First-principles data

crystal, symmetry, theory, remark, E_f [eV/atom]
Mn₂NbO₆, C2/m, rVV10, -, -2.0
Ba2IrPtS6, Fm-3m, HSE06, doubtful: it includes the strain energy of another functional's geometry, -0.7
Ni₄FeRu, Pmmm, MS-PBEl, doubtful: it includes the strain energy of another functional's geometry, 0.0
Al₄In₃LiCa₂, P4̄m2, r²SCAN, -, -0.3
YGeNO2, I212121, MACE-MPA-0 (machine-learned potential), -, -1.9
Ti₃YN₄, P6₃/mmc, r²SCAN, -, -1.9
ZnTa₃N, Cmcm, HSE06, -, -0.6
AgRu₅W₄, C2/m, LDA, doubtful: it includes the strain energy of another functional's geometry, 0.2
HfNbZr2Ti4As4, Amm2, HSE06, doubtful: it includes the strain energy of another functional's geometry, -1.0
Cu₃CoSc₄, P4/mmm, r²SCAN, -, -0.3
CuNiO₆, R3̄, PBEsol, -, 0.2
CuAuF₆, R3̄, r²SCAN+D3(BJ), doubtful: it includes the strain energy of another functional's geometry, -1.2